Computed values

| compound | space group | system | method | remark | result |
|---|---|---|---|---|---|
| interstitial H in amorphous In-Ga-Zn-O with an In:Ga:Zn atomic ratio of 1:1:2 | - | 162-atom sample no. 8, Fermi level at the conduction band minimum, against ½H2 | HSE06 (relaxed in HSE06) | a learned potential made the glass; the activation energy is too high, to judge by measurements | formation plus migration energy for long-range diffusion, from the lowest-energy site, charge state +1 0.31 eV |
| amorphous HfO₂ surface with an OH density of 6.7 nm⁻² | - | (cyclopentadienyl)tris(dimethylamido)hafnium adsorbed on a full inhibitor layer of trichloro(propyl)silane (bound by Si(nPr)Cl3 + H* → SiC3H7Cl2* + HCl; 2.5 per nm²), 1.19 nm² cell, gas at 10 Pa | transition-state theory on r2SCAN+rVV10 | not checked against measurements; one patch of a glass that a learned potential made; with estimated vibrations | log10 of the equilibrium fractional coverage by the intact molecule at 250 °C, ignoring reactions -8.6 |
| amorphous InGaZnO_x (In/Ga/Zn molar ratio 3/2/1) | - | O atom (neighbours Ga at 1.86 Å (which has 3 O), Ga at 2.08 Å (6 O), In at 2.16 Å (4 O), In at 2.32 Å (6 O); 3.22 Å from the defect) at an O vacancy holding one H (charge 0; as H on metal; the missing O was bonded to 1 In, 2 Ga and 1 Zn; nearest metals In at 1.8 Å, Ga at 2.0 Å, Zn at 2.2 Å, Ga at 2.5 Å and Ga at 3.5 Å) | LAK on r2SCAN geometries | a learned potential made the glass; it may ionize in a larger cell; this form is never the stable one in HSE06 | spin-up minus spin-down s-electron count in the atomic PAW sphere 0.006 electrons; p spin population ρp inside the atom's PAW sphere 0.056 electrons |
| tetragonal ScAg₂ | #139 | r2SCAN structure | r2SCAN with spin–orbit coupling + Boltzmann transport with a constant mean free path | the same calculation in r2SCAN missed its lab check; the mean Hall coefficient's sign depends on the scattering that is assumed | weak-field ordinary Hall coefficient at 295 K with the magnetic field along the a axis -1.56 ×10⁻¹⁰ m³/C; low-field ordinary Hall coefficient RH at 295 K for B ∥ c 3.21 ×10⁻¹⁰ m³/C; orientationally averaged weak-field ordinary Hall coefficient at 295 K 0.031 ×10⁻¹⁰ m³/C |